{"formula": "amorphous indium gallium zinc oxide with an atomic ratio of In:Ga:Zn = 1:1:2", "case": "Ga atom (bonded to 4 O; to 5 O without the defect; 3.37 Å from the defect) at interstitial H (charge +1; as a hydroxyl; nearest metals Zn at 2.3 Å, Zn at 2.6 Å, Zn at 2.6 Å, In at 2.7 Å and In at 2.8 Å)", "xc": "r²SCAN", "remark": "such values missed their lab check; a learned potential made the glass", "nuclear quadrupole coupling constant C_Q of ⁷¹Ga [MHz]": 18.8, "η_Q": 0.17}